Calculated properties

Formula  System  Method  Remark  NQCC C_Q for ²H [MHz]  Asymmetry parameter of the nuclear quadrupole interaction
indium zinc oxide (amorphous, 5 In per 1 Zn)  H atom (of a hydroxyl; nearest O at 0.994 and 1.79 Å; its O has Zn at 2.07 Å (which has 4 O), In at 2.14 Å (5 O)) at interstitial H (charge -1; as a hydroxyl; nearest metals Zn at 2.5 Å, In at 2.6 Å, In at 2.9 Å, In at 2.9 Å and In at 3.0 Å)  LAK on r2SCAN geometries  such values missed their lab check, which had only other elements; a learned potential made the glass; it may ionize in a larger cell; metals trap two of the electrons, and in HSE06 such forms are almost never as stable as charge +1  0.209  0.09